At the GGA-PBEsol level, La_{Ba} in rhombohedral barium titanium oxide (25% La) shows a lattice constant a of 5.605 Å, a lattice constant c of 6.865 Å, a mean distance from the doped site to its 12 nearest neighbours of 2.744 Å and a change in volume per atom of -3.117 %.